DFT results

At the MACE-MPA-0 (machine-learned potential) level, MoSi7C8 in No. 160 (uniaxially strained by +1% along [0001]) shows an energy relative to the unstrained cell of 1.413 meV/atom and a uniaxial stress, positive in tension of 4.191 GPa.
According to optB88-vdW, NaNb4O5F in No. 123 ((001) in-plane biaxial strain of -2%) has a density of states within about 0.4 eV of the Fermi level of 0.242 states/eV per atom, an energy relative to the unstrained cell of 17.29 meV/atom and a mean in-plane stress, positive in tension of -11.03 GPa.
According to WC, iridium(IV) sulfide (IrS2) in No. 205 has a density of states within about 0.4 eV of the Fermi level of 0.657 states/eV per atom.
At the r2SCAN+D3(BJ) level, NbW3S7Se in No. 156 (uniaxially strained by +0.8% along [11-20]) shows a lattice constant a of 3.225 Å, a lattice constant c of 24.76 Å, a density of 7.024 g/cm³, a mean distance to the nearest neighbour of 2.429 Å, a shortest distance from S to its first shell of neighbours of 2.405 Å and a longest distance from S to its first shell of neighbours of 2.450 Å.
According to DFT (PBEsol), GaAl2P3 in No. 156 ((0001) in-plane biaxial strain of -2.4%) has a mean electron effective mass of 0.32 electron masses.
According to DFT (PBEsol), Sn2GeSiO8 in No. 47 (strained +1.5% in shear between [010] and [100]) has a mean distance to the nearest neighbour of 1.906 Å, a shortest distance from O to its first shell of neighbours of 1.812 Å and a longest distance from O to its first shell of neighbours of 2.065 Å.
Measurements on CsH (Fm-3m) find a band gap of 4.4 eV (at zero pressure). According to rSCAN, rock-salt CsH in Fm-3m has a calculated smallest direct gap of 2.603 eV.
At the DFT (PBEsol) level, HfTiS4 in I-4m2 (at 5 GPa) shows a lattice constant a of 4.851 Å, a lattice constant c of 9.721 Å, a density of 5.149 g/cm³, a mean distance to the nearest neighbour of 2.398 Å and a mean distance from the S site to its 3 nearest neighbours of 2.424 Å.
At the DFT (PBE) level, ZnFe2HfO6 in No. 146 (strained +2.25% in shear between [0001] and [11-20]) shows a mean distance to the nearest neighbour of 1.968 Å, a shortest distance from O to its first shell of neighbours of 1.945 Å and a longest distance from O to its first shell of neighbours of 2.291 Å.
According to revTPSS, FeCoPt2B2 in No. 42 has a net magnetic moment of 0.62 μB per atom.
According to DFT (r2SCAN), GeSnSTe in P4/mmm (at 3 GPa) has a lattice constant a of 4.077 Å, a lattice constant c of 5.929 Å, a density of 5.912 g/cm³, a mean distance to the nearest neighbour of 2.883 Å, a shortest distance from Te to its first shell of neighbours of 2.883 Å and a longest distance from Te to its first shell of neighbours of 2.965 Å.
At the DFT (PBEsol) level, ZrSi3O8 in No. 115 shows a formation energy of -2.91 eV per atom.
At the PET-MAD-S 1.6+D3(BJ) (machine-learned potential) level, Hg4SeTe3 in R3m shows an elastic constant C44 of 7.92 GPa.
At the DFT (LDA) level, In2ScAlN4 in Cm (remark: doubtful) shows a hole mass (harmonic mean over directions) of 0.499 m_e.
According to hybrid DFT (HSE06), cubic lead titanium oxide in No. 221 has a calculated band gap of 2.71 eV.
According to MACE-MPA-0 (machine-learned potential), CoNiCu in No. 156 has a formation energy of 0.06 eV per atom.
According to DFT (PBE), ordered Sn0.2Ge0.2Si0.6 in No. 160 has a calculated band gap of 0.00 eV.
In the lab, unstrained Si3N4 (amorphous) shows a band gap of 5.0 eV (stoichiometric). At the DFT (PBEsol) level, β-silicon nitride ((0001) in-plane biaxial strain of -0.5%) shows a calculated band gap of 4.09 eV.
At the PET-MAD-S 1.6 (machine-learned potential) level, W4BO in I-4m2 (remark: without LO-TO splitting) shows a highest zone-center phonon frequency of 732 cm⁻¹.
According to MACE-MPA-0 (machine-learned potential), AlGaN2 in P3m1 has a bulk modulus of 169 GPa.
According to DFT (PBEsol), a two-dimensional crystal of tungsten telluride (WTe2) (biaxially strained in plane by -0.8%) has a mean distance to the nearest neighbour of 2.729 Å, a height between the outermost atoms of 4.187 Å, a shortest distance from W to its first shell of neighbours of 2.695 Å and a longest distance from W to its first shell of neighbours of 2.802 Å.
At the PBE+D3(BJ) level, 1T-platinum diselenide ((0001) in-plane biaxial strain of -1.2%) shows a density of states within about 0.2 eV of the Fermi level of 0.252 states/eV per atom, an energy relative to the unstrained cell of 3.552 meV/atom and a mean in-plane stress, positive in tension of -2.332 GPa.
According to PET-OMat-S (machine-learned potential), Au3Cu3Sn2 in No. 187 ((0001) in-plane biaxial strain of +1%) has an energy relative to the unstrained cell of 0.633 meV/atom and a mean in-plane stress, positive in tension of 0.561 GPa.
According to DFT (PBE), a sheet of ScSbSe2Te (remark: doubtful) has an ionization potential of 4.99 eV.